Calculated properties

gaseous SiMe2Ph, name: dimethyl(phenyl)silicon by ωB97M-V without VV10//ωB97X-D3(BJ) (remark: not checked against measurements) -> static isotropic electronic polarizability α$_{iso}$ 19.5 Å³